Calculated properties

NiTa₅ in P1̄ by optB86b-vdW => density of states within about 0.4 eV of the Fermi level 0.912 states/eV per atom
Ag₃AuLa₂ in Pmm2 by HSE06 => density of states within about 0.4 eV of the Fermi level 0.610 states/eV per atom